Ga5N2As3 (I-4m2) / PBEsol0 / calculated E_g (direct) 1.395 eV
NaAgMgSnS4 (I-4) / vdW-DF3-opt2 / effective mass of electrons 0.24 m0
NiAgIn (F-43m) / MS2 / calculated bandgap 0.00 eV
AlB2-type zirconium boride, [1-100] axis strained uniaxially by -1.6% / SevenNet-l3i5 (machine-learned potential) / lowest Γ-point phonon frequency excluding acoustic modes (imaginary reported as negative) 343.6 1/cm
TaZr3C2N2 (P-6m2) / PET-OMat-S (machine-learned potential) / enthalpy of formation -1.24 eV/atom
NaHgSbTe4 (I-4) / HSE06 (remark: doubtful) / effective mass of electrons 0.38 m0
HfNiP (P63/mmc) / PET-OMat-S (machine-learned potential) / enthalpy of formation -1.08 eV/atom
HfTi3C2N2 (Pmmm) / HSE06 / density of states within about 0.2 eV of the Fermi energy 0.212 states/eV per atom
Ga3Al3P2Sb4 (P3m1) / PET-MAD-S 1.6 (machine-learned potential) (remark: without LO-TO splitting) / highest-frequency Γ mode without LO–TO splitting 414 1/cm
SrPdTe (I41md) / SOGGA11-X / calculated bandgap 2.27 eV
Ba2SrO3 (Immm) / HSE06 / calculated E_g (direct) 3.557 eV
Sn2S3Te (P-3m1), under biaxial strain of +0.5% in the (0001) plane / SevenNet-0+D3(BJ) (machine-learned potential) / average volume per atom 23.9 Å3/atom
SrPdGe3 (I4mm) / PBEsol / ρ(300 K) 18.8 μΩ-cm
Na2Ga2OSe3 (C2) / r²SCAN+D4 (remark: without LO-TO splitting) / highest-frequency Γ mode without LO–TO splitting 626 1/cm
La2Zn3Cd (P-6m2) / PBEsol / enthalpy of formation -0.31 eV/atom
InBPSb (R3m) / HSE06 / calculated bandgap 0.00 eV
PbMg2H6 (P4/mmm) / PBE0 (remark: without LO-TO splitting) / highest-frequency Γ mode without LO–TO splitting 1769 1/cm
Ag2ZnSiS2TeSe (Cm) / PBEsol / bulk modulus K 59 GPa
PtAg2Cu (Cmmm) / LDA / calculated bandgap 0.00 eV
BiSbSeTe2 (P2/m), -1.5% uniaxial strain along [010] / r²SCAN+D3(BJ) / average volume per atom 31.8 Å3/atom
HfTiCu (P4/mmm) / HSE12+SOC / calculated bandgap 0.00 eV
Al5PBi2Sb2 (R3m) / HSE06 / calculated E_g (direct) 0.409 eV
CaAg4Sb2 (R-3m) / HSE06 / lowest Γ-point phonon frequency excluding acoustic modes (imaginary reported as negative) 46.23 1/cm
SrZnCdF6 (P312) / PBEsol / transverse acoustic velocity v_T in polycrystalline form 2.204 km/s / Debye temperature derived from elastic moduli 297.4 K